The arsenic interstitial in 4H-carborundum (P6$_3$mc, hexagonal) (4H polytype, charge +5, no free-carrier scattering, averaged over directions) was studied in HSE06 (partly with r²SCAN force constants) + T-matrix and Boltzmann transport (remark: the same calculation in r2SCAN missed its lab check on dopants that give free carriers; the defect's scattering is probably a little low; from a small supercell, whose images affect the defect strongly), where its lattice thermal conductivity at 300 K for a defect concentration of 1 × 10¹⁷ cm⁻³ equals 470 W/m-K, its κ$_L$ at 300 K with 1 × 10¹⁸ defects/cm³ equals 453 W/m-K, its lattice thermal conductivity κ$_l$ (300 K, 1e19 defects/cm³) equals 354 W/m-K and its k$_{ph}$ (300 K, defect conc. 1e20 cm⁻³) equals 176 W/m-K. Substitutional carbon on the oxygen site in β-gallia (C2/m, monoclinic) (threefold (two tetrahedral Ga neighbors) O site, charge -1, 1 unpaired electron, no free-carrier scattering, averaged over directions) was studied in HSE06 (partly with r²SCAN force constants) + T-matrix and Boltzmann transport (remark: the same calculation in r2SCAN missed its lab check on dopants that give free carriers; the defect's scattering is probably a little low; leaves out scattering by the defect's spin or reorientation), where its lattice thermal conductivity at 300 K for a defect concentration of 1 × 10¹⁷ cm⁻³ equals 16.2 W/m-K, its κ$_L$ at 300 K with 1 × 10¹⁸ defects/cm³ equals 16.2 W/m-K, its lattice thermal conductivity κ$_l$ (300 K, 1e19 defects/cm³) equals 16.1 W/m-K, its k$_{ph}$ (300 K, defect conc. 1e20 cm⁻³) equals 15.4 W/m-K and its phonon thermal conductivity at 300 K and a defect density of 1 × 10²¹ cm⁻³ equals 11.6 W/m-K. Within PBEsol (partly with r²SCAN force constants) + T-matrix and Boltzmann transport, substitutional hydrogen on the phosphorus site in zincblende boron monophosphide (charge -1, 1 unpaired electron, H relaxed off the site, no free-carrier scattering, 1e20 defects/cm³) (remark: the same calculation in r2SCAN missed its lab check on dopants that give free carriers; leaves out scattering by the defect's spin or reorientation; from a small supercell, whose images affect the defect strongly) is found to have a lattice thermal conductivity (T = 300 K, boundary mean free path Λ$_b$ = 20 nm) of 23.2 W/m-K, a lattice thermal conductivity (T = 300 K, boundary mean free path Λ$_b$ = 100 nm) of 44.3 W/m-K and a lattice thermal conductivity (T = 300 K, boundary mean free path Λ$_b$ = 1000 nm) of 68.1 W/m-K. Substitutional arsenic on the indium site in rhombohedral IGZO (R3m, rhombohedral) (ordered model, neutral, 1e20 defects/cm³) was studied in PBEsol (partly with r²SCAN force constants) + T-matrix and Boltzmann transport (remark: the same calculation in r2SCAN missed its lab check; the real, disordered material conducts heat much less well), where its c-axis lattice thermal conductivity κ$_L$ at 300 K equals 14.0 W/m-K. The iron interstitial in cubic diamond (carbon) (charge +2, no free-carrier scattering, 1e20 defects/cm³) was studied in HSE06 (partly with r²SCAN force constants) + T-matrix and Boltzmann transport (remark: the same calculation in r2SCAN missed its lab check on dopants that give free carriers; from a small supercell, whose images affect the defect strongly), where its LTC at 300 K with the defect modelled as massless and altering only the interatomic force constants equals 389 W/m-K.